r2SCAN+rVV10 predicts that CrCs2CuS4 (C2/c) has a volume of 28 Å³/atom.